As1 Cd1 P1 Si1 in I2_12_12_1, #24 by r2SCAN -> Cd-site V_zz 6.21 ×10²¹ V/m², EFG asymmetry parameter η at the Cd site 0.29, Si-site V_zz -0.20 ×10²¹ V/m², EFG asymmetry parameter η at the Si site 0.67, As-site V_zz -12.4 ×10²¹ V/m², EFG asymmetry parameter η at the As site 0.89
As1 Cr1 La1 O1 in P4/nmm, #129 by r2SCAN -> La-site V_zz 5.55 ×10²¹ V/m², EFG asymmetry parameter η at the La site 0.00, absolute value of the nuclear quadrupole coupling constant of lanthanum 27.6 MHz, maximum lanthanum nuclear quadrupole resonance (NQR) frequency 5.92 MHz, Cr-site V_zz 1.54 ×10²¹ V/m², EFG asymmetry parameter η at the Cr site 0.00
C12H24MnN10O8 in P-1, #2 by r²SCAN+rVV10 -> Mn-site V_zz -2.31 ×10²¹ V/m², EFG asymmetry parameter η at the Mn site 0.62, absolute value of the nuclear quadrupole coupling constant of manganese 18.5 MHz, maximum manganese nuclear quadrupole resonance (NQR) frequency 5.20 MHz
C2 O6 Rh1 Tl1 in R-3, #148 by r2SCAN -> Tl-site V_zz -15.1 ×10²¹ V/m², EFG asymmetry parameter η at the Tl site 0.00, Rh-site V_zz -0.52 ×10²¹ V/m², EFG asymmetry parameter η at the Rh site 0.00, C-site V_zz 2.62 ×10²¹ V/m², EFG asymmetry parameter η at the C site 0.00
In1 Pt9 Sc2 in P4/mmm, #123 by r2SCAN -> Sc-site V_zz -0.10 ×10²¹ V/m², EFG asymmetry parameter η at the Sc site 0.00, absolute value of the nuclear quadrupole coupling constant of scandium 0.558 MHz, maximum scandium nuclear quadrupole resonance (NQR) frequency 0.120 MHz, In-site V_zz 1.57 ×10²¹ V/m², EFG asymmetry parameter η at the In site 0.00
Al2SnSe4 in Cccm by r²SCAN+rVV10 -> Al-site V_zz -0.88 ×10²¹ V/m², EFG asymmetry parameter η at the Al site 0.44, absolute value of the nuclear quadrupole coupling constant of aluminum 3.11 MHz, maximum aluminum nuclear quadrupole resonance (NQR) frequency 0.900 MHz, Sn-site V_zz 2.76 ×10²¹ V/m², EFG asymmetry parameter η at the Sn site 0.90
Ba3SrPt2O9 in P-3m1 by r2SCAN -> Sr-site V_zz -2.71 ×10²¹ V/m², EFG asymmetry parameter η at the Sr site 0.00, absolute value of the nuclear quadrupole coupling constant of strontium 20.0 MHz, maximum strontium nuclear quadrupole resonance (NQR) frequency 3.33 MHz
La2YAs3 in P-3m1 by r²SCAN+rVV10 -> La-site V_zz -0.10 ×10²¹ V/m², EFG asymmetry parameter η at the La site 0.00, absolute value of the nuclear quadrupole coupling constant of lanthanum 0.477 MHz, maximum lanthanum nuclear quadrupole resonance (NQR) frequency 0.102 MHz, Y-site V_zz 0.06 ×10²¹ V/m², EFG asymmetry parameter η at the Y site 0.00
La2Ni3IrSn4 in P-4m2 by r2SCAN -> La-site V_zz -2.56 ×10²¹ V/m², EFG asymmetry parameter η at the La site 0.48, absolute value of the nuclear quadrupole coupling constant of lanthanum 12.7 MHz, maximum lanthanum nuclear quadrupole resonance (NQR) frequency 2.66 MHz
Ca1 Ga2 Pd1 Zn1 in I-4m2, #119 by r2SCAN -> Ca-site V_zz 0.05 ×10²¹ V/m², EFG asymmetry parameter η at the Ca site 0.00, absolute value of the nuclear quadrupole coupling constant of calcium 0.049 MHz, maximum calcium nuclear quadrupole resonance (NQR) frequency 0.011 MHz, Zn-site V_zz 0.29 ×10²¹ V/m², EFG asymmetry parameter η at the Zn site 0.00
Ca1 La2 Rh4 Sn3 in P-4m2, #115 by r2SCAN -> Ca-site V_zz 3.01 ×10²¹ V/m², EFG asymmetry parameter η at the Ca site 0.00, absolute value of the nuclear quadrupole coupling constant of calcium 2.97 MHz, maximum calcium nuclear quadrupole resonance (NQR) frequency 0.637 MHz, La-site V_zz -5.89 ×10²¹ V/m², EFG asymmetry parameter η at the La site 0.70
B4 Nb1 W2 in Immm, #71 by r2SCAN -> Nb-site V_zz 2.84 ×10²¹ V/m², EFG asymmetry parameter η at the Nb site 0.24, absolute value of the nuclear quadrupole coupling constant of niobium 22.0 MHz, maximum niobium nuclear quadrupole resonance (NQR) frequency 3.65 MHz, W-site V_zz 7.90 ×10²¹ V/m², EFG asymmetry parameter η at the W site 0.43
LaSnSb2 in C2221 by r²SCAN+rVV10 -> La-site V_zz -3.73 ×10²¹ V/m², EFG asymmetry parameter η at the La site 0.27, absolute value of the nuclear quadrupole coupling constant of lanthanum 18.6 MHz, maximum lanthanum nuclear quadrupole resonance (NQR) frequency 3.95 MHz, Sn-site V_zz -5.74 ×10²¹ V/m², EFG asymmetry parameter η at the Sn site 0.02
Ba2 P1 Pt6 Si1 in R-3m, #166 by r2SCAN -> Ba-site V_zz -6.66 ×10²¹ V/m², EFG asymmetry parameter η at the Ba site 0.00, absolute value of the nuclear quadrupole coupling constant of barium 38.0 MHz, maximum barium nuclear quadrupole resonance (NQR) frequency 19.0 MHz, Si-site V_zz -3.98 ×10²¹ V/m², EFG asymmetry parameter η at the Si site 0.00
Ni3 Pt1 S6 Tl2 in P-3m1, #164 by r2SCAN -> Tl-site V_zz -17.9 ×10²¹ V/m², EFG asymmetry parameter η at the Tl site 0.00, Ni-site V_zz -8.03 ×10²¹ V/m², EFG asymmetry parameter η at the Ni site 0.08, absolute value of the nuclear quadrupole coupling constant of nickel 31.4 MHz, maximum nickel nuclear quadrupole resonance (NQR) frequency 15.7 MHz
Tl2CaNb2O7 in C2/m by r²SCAN+rVV10 -> Tl-site V_zz -11.5 ×10²¹ V/m², EFG asymmetry parameter η at the Tl site 0.71, Ca-site V_zz 0.53 ×10²¹ V/m², EFG asymmetry parameter η at the Ca site 0.48, absolute value of the nuclear quadrupole coupling constant of calcium 0.519 MHz, maximum calcium nuclear quadrupole resonance (NQR) frequency 0.109 MHz
Ag1 Cu1 Zn1 in Imm2, #44 by r2SCAN -> Cu-site V_zz -0.13 ×10²¹ V/m², EFG asymmetry parameter η at the Cu site 0.65, absolute value of the nuclear quadrupole coupling constant of copper 0.698 MHz, maximum copper nuclear quadrupole resonance (NQR) frequency 0.372 MHz, Ag-site V_zz -1.59 ×10²¹ V/m², EFG asymmetry parameter η at the Ag site 0.25
Al1 Fe1 Nb6 in Pm-3, #200 by r2SCAN -> Nb-site V_zz 14.1 ×10²¹ V/m², EFG asymmetry parameter η at the Nb site 0.32, absolute value of the nuclear quadrupole coupling constant of niobium 109 MHz, maximum niobium nuclear quadrupole resonance (NQR) frequency 18.0 MHz, Fe-site V_zz 0.00 ×10²¹ V/m², Al-site V_zz 0.00 ×10²¹ V/m²
CuAlSe2 in P42/m by r²SCAN+rVV10 -> Cu-site V_zz -10.2 ×10²¹ V/m², EFG asymmetry parameter η at the Cu site 0.29, absolute value of the nuclear quadrupole coupling constant of copper 54.4 MHz, maximum copper nuclear quadrupole resonance (NQR) frequency 27.6 MHz, Al-site V_zz -0.53 ×10²¹ V/m², EFG asymmetry parameter η at the Al site 0.00
C1 Sc1 Se1 Zr1 in P-3m1, #164 by r2SCAN -> Sc-site V_zz 0.84 ×10²¹ V/m², EFG asymmetry parameter η at the Sc site 0.00, absolute value of the nuclear quadrupole coupling constant of scandium 4.46 MHz, maximum scandium nuclear quadrupole resonance (NQR) frequency 0.955 MHz, Zr-site V_zz 0.80 ×10²¹ V/m², EFG asymmetry parameter η at the Zr site 0.00
K6 O4 Sr1 in P6_3mc, #186 by r2SCAN -> Sr-site V_zz 0.044 ×10²¹ V/m², EFG asymmetry parameter η at the Sr site 0.00, absolute value of the nuclear quadrupole coupling constant of strontium 0.322 MHz, maximum strontium nuclear quadrupole resonance (NQR) frequency 0.054 MHz
barium tetragermanate in P321, #150 by r2SCAN -> Ba-site V_zz 15.8 ×10²¹ V/m², EFG asymmetry parameter η at the Ba site 0.61, absolute value of the nuclear quadrupole coupling constant of barium 89.9 MHz, maximum barium nuclear quadrupole resonance (NQR) frequency 47.6 MHz
Bi1 O8 P2 Rb3 in P-3m1, #164 by r2SCAN -> Bi-site V_zz 12.3 ×10²¹ V/m², EFG asymmetry parameter η at the Bi site 0.00, absolute value of the nuclear quadrupole coupling constant of bismuth 126 MHz, maximum bismuth nuclear quadrupole resonance (NQR) frequency 21.0 MHz, P-site V_zz -2.88 ×10²¹ V/m², EFG asymmetry parameter η at the P site 0.00
C5H11NO5 in Cc, #9 by r²SCAN+rVV10 -> N-site V_zz -2.66 ×10²¹ V/m², EFG asymmetry parameter η at the N site 0.93, absolute value of the nuclear quadrupole coupling constant of nitrogen 1.31 MHz, maximum nitrogen nuclear quadrupole resonance (NQR) frequency 1.29 MHz